DFT results

Compound  Space group  System  Theory  Remark  Result
NaInMoF6  No. 149  constrained to the NaInTiF6 lattice  PBEsol+DMFT  -  calculated band gap 0.0 eV
Mg6CuGa  No. 38  strained +2.25% in shear between [100] and [010]  DFT (r2SCAN)  doubtful: the k-mesh, or the interpolation on it, may be too coarse  density of states within about 0.2 eV of the Fermi level 0.266 states/eV per atom
TiMo  No. 12  -  vdW-DF  -  energy of formation -0.1 eV/atom
SnTiSSe3  No. 6  -  hybrid DFT (HSE06)  -  calculated band gap 0.0 eV
Cs3K2AuBi2  No. 166  -  hybrid DFT (HSE06)  -  calculated band gap 1.0 eV
Mo3ReS6Te2  No. 44  -  rev-vdW-DF2  -  energy of formation -0.7 eV/atom
ScGa3Al3N7  No. 8  -3% axial strain in the [010] direction  DFT (r2SCAN)  -  longest distance from Sc to its first shell of neighbours 2.101 Å; mean transverse strain 0.723 %
Au2CdSiS4  No. 31  -  hybrid DFT (HSE06)  -  calculated smallest direct gap 2.706 eV